DFT results

r²SCAN gives an In atom (with a share of the trapped electrons; neighbours O at 2.12, 2.23 and 2.30 Å; nearest metal In at 2.99 Å; 3.58 Å from the defect) at an O vacancy holding one H (charge -1; as H on metal; the missing O was bonded to 1 In, 1 Ga and 2 Zn; nearest metals Ga at 1.7 Å, Zn at 2.1 Å, In at 2.5 Å, Zn at 2.9 Å and Zn at 3.5 Å) in amorphous multicomponent oxide with In, Ga and Zn cations in a mole ratio of 4:2:3 (remark: a learned potential made the glass; it may ionize in a larger cell; metals trap two of the electrons, and in HSE06 such forms are almost never as stable as charge +1) a s-electron gain inside the atomic sphere vs. the same atom with no defect of 0.23.

HSE06 predicts that Co on Ga's site in InGaZnO4 (space group P2/m) (Ga and Zn ordered in rows, charge 0, spin 2, about Cs symmetry, nucleus: O with 1 Co at 1.98 Å and 3 In at 2.20 to 2.22 Å, 1.98 Å from the atom with the most spin) has an integrated p spin density inside the atomic PAW sphere of 0.097 electrons.

HSE06 predicts that an aluminum-on-silicon substitution complexed with an arsenic-on-silicon substitution in low quartz (silicon(IV) oxide) (charge +1, spin 1/2, about C1 symmetry, nucleus: O with 1 Si at 1.60 Å and 1 Al at 1.68 Å, 2.77 Å from the atom with the most spin) (remark: HSE06, which gave the structure, may spread the hole too far) has an integrated p spin density inside the atomic PAW sphere of 0.067 electrons.

HSE06+rVV10 on r2SCAN+rVV10 geometries gives single Mg atom on freestanding h-BN monolayer with a 21.8° tilt grain boundary of pentagon-heptagon (5-7) pairs containing N-N bonds (remark: the same calculation in r2SCAN+rVV10 missed its lab check; the highest hop lies on one face, not in the crossing) a saddle-point energy for passing through, measured from the free-atom limit of 1.94 eV and an energy difference between the penetration transition state and an adatom on the pristine sheet, positive if the transition state is higher of 2.10 eV.

B2GP-PLYP-D3(BJ)//ωB97X-D3(BJ) predicts that the gas-phase dissociative electron attachment e⁻ + RhCp(CO)(CNMe) → Rh(CO)(CNMe)⁻ + Cp (CNMe: methyl isocyanide) (remark: not checked against measurements) has a 0 K thermochemical threshold energy of 1.95 eV.

ωB97M-V/SMD//B3LYP-D4 predicts that Si(GeH3)2(OH)-H + OH⁻ (aqueous Si-H cleavage, SiGe cluster model) (with 3 extra explicit water molecules and 1 M etchant, via an associative route) (remark: this method missed its lab check) has a reactant complex (RC) electronic energy relative to infinitely separated reactants of -79.5 kJ mol⁻¹, an E_elec rel. to isolated reactants (TS1, Si-O formation, 2 × H transfer) of -29.7 kJ mol⁻¹, a ΔE_elec of the first intermediate (adduct) vs. separated reactants of -69.6 kJ mol⁻¹, a ΔE_elec of the Si–H bond-breaking transition state TS2 vs. separated reactants of -20.0 kJ mol⁻¹, an E_elec rel. to isolated reactants (2nd intermediate, bond broken, new group on centre) of -35.6 kJ mol⁻¹ and an electronic energy change from the separated reactants to transition state 3 (hydrogen transfer) of -32.8 kJ mol⁻¹.

harmonic transition-state theory on r2SCAN+rVV10//rev-vdW-DF2 gives the reaction CH2CHC* → CHCHC* + H* on N-terminated ε-TaN(10-11) (remark: the same calculation in rev-vdW-DF2 missed its lab check on barriers) a lg(k_fwd/s⁻¹) at 200 °C of 0.4, a lg(k_fwd/s⁻¹) at 300 °C of 2.7, a lg(k_fwd/s⁻¹) at 400 °C of 4.3 and a log10 of the reverse rate constant in s⁻¹ at 300 °C, per site at unit coverages of 0.3.

ωB97M-V//ωB97X-D3(BJ) predicts that fragmentation of a free TiCl molecule into atomic titanium and the Cl⁻ anion upon electron capture (remark: not checked against measurements; a ground state's spin is unsure) has a 0 K thermochemical threshold energy of 0.75 eV.

LAK ΔSCF on r2SCAN geometries predicts that a Ga atom (with a share of the trapped electrons; neighbours O at 1.82, 1.85 and 2.00 Å; nearest metal Ga at 2.53 Å; 1.67 Å from the defect) at an O vacancy (charge 0; the missing O was bonded to 1 In, 2 Ga and 1 Zn; nearest metals Ga at 1.6 Å, Ga at 1.7 Å, Zn at 1.8 Å, In at 2.8 Å and Ga at 3.2 Å) in amorphous multicomponent oxide with In, Ga and Zn cations in a mole ratio of 1:3:6 (remark: not checked against measurements; a learned potential made the glass) has a ΔBE(Ga 2p) relative to the Ga mean in the defect-free film of -0.15 eV.

HSE06 predicts that polar orthorhombic (Pca21) HfO2 with La on 12.5% of the cation sites and W on 6.25% of the cation sites (stress-free, one quasi-random Hf26La4W2O64 cell) (remark: not checked against measurements) has an a-axis length of 5.351 angstrom, a b-axis length of 5.115 angstrom and a c-axis lattice parameter of 5.139 angstrom.

ωB97M-V//ωB97X-D3(BJ) gives the gas-phase dissociative electron attachment e⁻ + InMe(dmae) → In(dmae) + CH3⁻ (dmae: 2-dimethylaminoethoxo) (remark: not checked against measurements) a 0 K thermochemical threshold energy of 0.75 eV.

rev-vdW-DF2 predicts that Al(CH3CH(CH2)CH3)3* + TiI4* → Al(CH3CH(CH2)CH3)3I* + TiI3* on the Al-terminated Al3Ti(110) surface has a r(Ti···I) of the scissile bond in the transition structure of 3.54 angstrom, an Al-I separation at the saddle point for the nascent bond of 3.14 angstrom, an abs(ν_imag) at the TS, rigid slab of 25 cm^-1, a net Bader charge on the adsorbate in the activated complex of -1.58 e and a ZPVE correction to the forward barrier height of -0.02 eV.

PBEsol ΔSCF on r2SCAN+rVV10 geometries gives a C atom (in a molecule with no bond to the surface; bonded to 2 H, O and C) of intact adsorbed EtOH on hydroxylated α-Al2O3(0001) termination with 15.3 μ-OH/nm² (adsorbed at an areal density of 0.73/nm²) a C 1s binding energy (referenced to the vacuum level of the adsorbate-free surface, calibrated to one measured line) of 291.19 eV.

PBE0-D3(BJ) predicts that the gas-phase reaction AlCl2F → AlCl2 + F (remark: not checked against measurements) has a ΔrH(298 K) of 612.9 kJ mol⁻¹ and a ΔrS(298 K, 1 bar) of 138 J/(mol K).

r2SCAN on r2SCAN+rVV10 geometries predicts that reacted Sn(NMe2)4 (split into C6H18N3Sn (on Si) and C2H6N (on Si)) on Si(100)-(2×1), with one H on each dimer atom (coverage 0.85 per nm²) (remark: other products may be lower) has a change in vacuum level on adsorption (after minus before) of -0.28 eV.

r2SCAN+rVV10 gives RuO4 adsorbed on a full inhibitor layer of trimethylamine (bound by NMe3 → C3H8N* + ½ H2; 3.2 per nm²), less one molecule per cell, on bare Ru(0001) (1.57 nm² cell) a shortest adsorbate–surface O–Ru distance (O of the adsorbate, Ru of the surface) of 1.92 angstrom, a height of the precursor's Ru relative to the undisturbed layer's topmost non-H atom of -0.3 angstrom and a net molecular charge in the adsorbed state (Bader partitioning) of -1.98 e.

harmonic transition-state theory on RPBE//rev-vdW-DF2 gives NH2(ads) → NH(ads) + H(ads) on Si-terminated PtSi(011) (axes b < a < c) (remark: the surface itself rearranges) a log10 of the reverse rate constant in s⁻¹ at 300 °C, per site at unit coverages of 4.0.

r²SCAN gives magnesium interstitial in amorphous Ti42C17N41 (relaxed from the largest voids, site-averaged) (remark: a learned potential made the glass) a q_Bader(Mg) at the energy minimum of 1.70 e, a V_Bader(Mg) at the energy minimum of 5.1 Å³, a magnetic moment of Mg at rest of 0.0 μB and an equilibrium distance between Mg and the closest atom of 2.08 angstrom.

optB88-vdW//rev-vdW-DF2 gives the dissociation of adsorbed BHCl into adsorbed BH and Cl on Ir(111) (remark: the same calculation in rev-vdW-DF2 missed its lab check) an Ea from the adsorbed reactant of 0.08 eV.

rev-vdW-DF2 predicts that the reaction cyclo[C(CH)CHCHCHCHCH]* → cyclo[C(C)CHCHCHCHCH]* + H* on Mo(110) (remark: not checked against measurements) has an energy of reaction with all species adsorbed separately of -0.26 eV.

ωB97M-V//ωB97X-D3(BJ) gives the gas-phase oxidative addition Ir(EtCp) + HCl → IrH(EtCp)Cl (remark: this method missed its lab check on transition metals' reaction enthalpies; strong spin-orbit coupling is left out) a ΔrH(298 K) of -344.0 kJ mol⁻¹, a reaction Gibbs energy ΔrG at 100 °C and 1 bar of -282.3 kJ mol⁻¹, a reaction Gibbs energy ΔrG at 200 °C and 1 bar of -265.3 kJ mol⁻¹, a reaction Gibbs energy ΔrG at 300 °C and 1 bar of -248.3 kJ mol⁻¹ and a reaction Gibbs energy ΔrG at 400 °C and 1 bar of -231.3 kJ mol⁻¹.

PBEsol predicts that the band of the antisymmetric Ti-N stretch of NH bonded to three Ti (mixed with the skeletal bend at NH bonded to three Ti; 6 modes per cell) on TiN(111), with a full layer of NH in the places of the next N (slab model with a cell area of 0.9 nm²) (remark: not checked against measurements; an idealized termination; less sure, as it couples to atoms that were held) has an out-of-plane IR intensity per cell of 0.0 km/mol.

B2GP-PLYP-D3(BJ)//ωB97X-D3(BJ) predicts that gas-phase AsH3⁺ formation via e⁻ + AlCl3(AsH3) → AlCl3 + AsH3⁺ + 2e⁻ (remark: not checked against measurements) has a 0 K thermochemical threshold energy of 10.35 eV.

scalar-relativistic LDA gives the Cu + Pt system (two neutral atoms in free space) (energies in the center-of-mass system, collision at zero impact parameter, lowest state found) (remark: not checked against measurements) a r_min(E = 300 eV) of 0.874 angstrom, a r_min(E = 1000 eV) of 0.657 angstrom and a r_min(E = 3000 eV) of 0.4844 angstrom.